Formula, Symmetry, Case, Method, Remark, Result
wurtzite zinc(II) oxide, P6_3mc, "sodium–nitrogen defect pair (Na_Zn–N_O), charge -1, spin 1/2, about C3v symmetry, nucleus: O with 4 Zn at 1.96 to 1.99 Å, 3.29 Å from the atom with the most spin, mean of 6 alike", r2SCAN on HSE06 geometries, in a test radical the isotropic part was over 25% off the all-electron value, isotropic ¹⁷O hyperfine coupling a 1.98 MHz; axial ¹⁷O hyperfine coupling b (A∥ = a + 2b) -0.23 MHz
MgO (magnesia), Fm-3m, "sodium atom occupying a magnesium lattice site, charge 0, spin 1/2, about Cs symmetry, nucleus: O with 6 Mg at 2.09 to 2.14 Å, 2.88 Å from the atom with the most spin", DD-PBE0 on HSE06 geometries, "HSE06, which gave the structure, may spread the hole too far; its structure isn't quite that of the measured centre", isotropic ¹⁷O hyperfine coupling a -4.61 MHz; axial ¹⁷O hyperfine coupling b (A∥ = a + 2b) -9.26 MHz; quadrupole coupling eQVzz/h of ¹⁷O -1.24 MHz; net spin on the atom (in its Voronoi cell) 0.052 electrons
hafnon (hafnium orthosilicate), -, "silicon–fluorine defect pair (Si_Hf–F_O), charge 0, spin 1/2, about C1 symmetry, nucleus: O with 2 Si at 1.66 to 1.74 Å and 1 Hf at 2.35 Å, 1.74 Å from the atom with the most spin", r2SCAN on HSE06 geometries, in a test radical the isotropic part was over 25% off the all-electron value, isotropic ¹⁷O hyperfine coupling a -79.0 MHz; axial ¹⁷O hyperfine coupling b (A∥ = a + 2b) -8.10 MHz
α-Al2O3, R-3c, "C on Al's site next to a vacancy of Al, charge +1, spin 3/2, about C1 symmetry, nucleus: O with 4 Al at 1.87 to 2.01 Å, 10.32 Å from the atom with the most spin", HSE06, a state with opposed spins is lower; the ground state is unsure, isotropic ¹⁷O hyperfine coupling a -8.77 MHz; axial ¹⁷O hyperfine coupling b (A∥ = a + 2b) -7.64 MHz; quadrupole coupling eQVzz/h of ¹⁷O 3.20 MHz; field-gradient asymmetry η 0.62; net spin on the atom (in its Voronoi cell) 0.130 electrons; net s spin on the atom (in its PAW sphere) 0.004 electrons
cubic Y2O3, Ia-3, "Si on Y's site, charge 0, spin 1/2, on the Y site with 6 O at a mean 2.28 Å, about C1 symmetry, nucleus: O with 4 Y at 2.21 to 2.31 Å, 2.31 Å from the atom with the most spin", r2SCAN on HSE06 geometries, this charge is never the stable one; in a test radical the isotropic part was over 25% off the all-electron value, isotropic ¹⁷O hyperfine coupling a -12.0 MHz; axial ¹⁷O hyperfine coupling b (A∥ = a + 2b) -2.11 MHz
HfO2 (hafnium dioxide), Pca2_1, "magnesium–lanthanum defect pair (Mg_Hf–La_Hf), charge 0, spin 1/2, about C1 symmetry, nucleus: O with 2 Hf at 2.11 to 2.17 Å and 1 Mg at 2.46 Å, with the most spin", r2SCAN on HSE06 geometries, the electron may be partly the host's own; in a test radical the isotropic part was over 25% off the all-electron value, isotropic ¹⁷O hyperfine coupling a -87.0 MHz; axial ¹⁷O hyperfine coupling b (A∥ = a + 2b) -110 MHz
anatase TiO2, I41/amd, "Co on Ti's site, charge +2, spin 3/2, about C1 symmetry, nucleus: O with 1 Co at 1.85 Å and 2 Ti at 1.97 Å, 1.85 Å from the atom with the most spin", r2SCAN on HSE06 geometries, "a lower, rearranged state exists; in a test radical the isotropic part was over 25% off the all-electron value", isotropic ¹⁷O hyperfine coupling a -4.01 MHz; axial ¹⁷O hyperfine coupling b (A∥ = a + 2b) 2.84 MHz
InGaZnO4 (indium gallium zinc oxide), P2/m, "gold atom occupying a gallium lattice site, Ga and Zn ordered in rows, charge -1, spin 1/2, about Cs symmetry, nucleus: O with 1 Ga at 1.82 Å, 2 Zn at 1.92 to 2.12 Å and 1 Au at 2.26 Å, 2.26 Å from the atom with the most spin, mean of 2 alike", r2SCAN on HSE06 geometries, in a test radical the isotropic part was over 25% off the all-electron value, isotropic ¹⁷O hyperfine coupling a -55.6 MHz; axial ¹⁷O hyperfine coupling b (A∥ = a + 2b) -17.4 MHz
β-gallia, C2/m, "tin–iron defect pair (Sn_Ga–Fe_Ga), charge +1, spin 5/2, on the Ga site with 6 O at a mean 2.00 Å and the Ga site with 6 O at a mean 2.00 Å, about C1 symmetry, nucleus: O with 3 Ga at 1.87 to 2.08 Å and 1 Fe at 2.12 Å, 2.12 Å from the atom with the most spin", HSE06, -, isotropic ¹⁷O hyperfine coupling a -9.45 MHz; axial ¹⁷O hyperfine coupling b (A∥ = a + 2b) -2.64 MHz; quadrupole coupling eQVzz/h of ¹⁷O -2.49 MHz; field-gradient asymmetry η 0.39; net spin on the atom (in its Voronoi cell) 0.073 electrons; net s spin on the atom (in its PAW sphere) 0.006 electrons
monoclinic ZrO2, P21/c, "Si on Zr's site next to interstitial H, charge 0, spin 1/2, about C1 symmetry, nucleus: O with 1 Si at 1.66 Å and 2 Zr at 2.15 to 2.20 Å, 1.66 Å from the atom with the most spin", PBEsol on HSE06 geometries, this charge is never the stable one, isotropic ¹⁷O hyperfine coupling a -50.2 MHz; axial ¹⁷O hyperfine coupling b (A∥ = a + 2b) -12.7 MHz; quadrupole coupling eQVzz/h of ¹⁷O -2.60 MHz; net spin on the atom (in its Voronoi cell) 0.077 electrons
ordered Hf0.5Zr0.5O2, Pc, "vacancy–yttrium defect pair (v_O–Y_Zr), polar orthorhombic phase, Hf and Zr in alternate (001) planes, charge 0, spin 1/2, on the O site with 1 Hf and 2 Zr at a mean 2.11 Å, about C1 symmetry, nucleus: O with 2 Hf at 2.08 to 2.16 Å, 1 Zr at 2.13 Å and 1 Y at 3.00 Å, 4.78 Å from the atom with the most spin", r2SCAN on HSE06 geometries, in a test radical the isotropic part was over 25% off the all-electron value, isotropic ¹⁷O hyperfine coupling a -10.1 MHz; axial ¹⁷O hyperfine coupling b (A∥ = a + 2b) -3.68 MHz
rutile germanium oxide, -, "iron atom occupying a germanium lattice site, charge 0, spin 1, about D2h symmetry, nucleus: O with 3 Ge at 1.87 to 1.93 Å, 4.31 Å from the atom with the most spin, mean of 2 alike", HSE06, -, isotropic ¹⁷O hyperfine coupling a 0.22 MHz; axial ¹⁷O hyperfine coupling b (A∥ = a + 2b) 0.39 MHz; quadrupole coupling eQVzz/h of ¹⁷O 8.22 MHz; field-gradient asymmetry η 0.12; net spin on the atom (in its Voronoi cell) -0.004 electrons; net p spin on the atom (in its PAW sphere) -0.004 electrons